Crystal; System; Functional; Remark; Result
amorphous SiO2 of ordinary density, built by bond switching; one N2 molecule, at one cell's bottleneck, in a ring of 10 Si and 10 O atoms, centred 2.62 Å from the nearest atom of the undisturbed glass, closest contact N to O 2.61 Å, at the transition state; r²SCAN+rVV10; the glass is a bond-switching model; "harmonic wavenumber of the guest with the glass held still (highest mode) 2490 cm-1; harmonic wavenumber of the guest with the glass held still (2nd highest mode) 260 cm-1; harmonic wavenumber of the guest with the glass held still (3rd highest mode) 230 cm-1; harmonic wavenumber of the guest with the glass held still (4th highest mode) 160 cm-1; harmonic wavenumber of the guest with the glass held still (5th highest mode) 90 cm-1"
amorphous InGaZnO4 of low density (5.24 g/cm³); "O atom (bonded to 1 Ga and 2 Zn; 3.30 Å from the defect) at interstitial H (charge -1; as a hydroxyl; nearest metals Ga at 2.5 Å, In at 2.6 Å, Zn at 2.8 Å, In at 3.0 Å and In at 3.1 Å)"; LAK on r²SCAN geometries; "such values missed their lab check; a learned potential made the glass; metals trap two of the electrons, and in HSE06 such forms are almost never as stable as charge +1"; quadrupole coupling C_Q of ¹⁷O 4.36 MHz
surface-chlorinated monoclinic HfO2(-111) (Cl coverage: 9.2 atoms/nm²); reaction Hf* + DME(g) → Hf(DME)* (DME = 1,2-dimethoxyethane) at a top Hf atom (originally bonded to 4 O and 3 Cl), 1.31 nm² surface cell; r²SCAN+rVV10; "not checked against measurements; includes the strain of a crowded layer; may include a rearrangement of the surface"; reaction energy of the ligand's uptake -1.42 eV
bare (110) face of molybdenum; "Mo(CO)6 adsorbed on a full inhibitor layer of butanoic acid (bound by nPrCOOH → C4H7O* + O* + ½ H2; 3.9 per nm²), less one molecule per cell,, 1.54 nm² supercell"; transition-state theory on rev-vdW-DF2//r²SCAN+rVV10; "not checked against measurements; it binds more strongly between the inhibitors; rates may be too high at low temperature; with estimated vibrations"; log10 of the rate constant of molecular desorption in s⁻¹ (150 °C) 12.8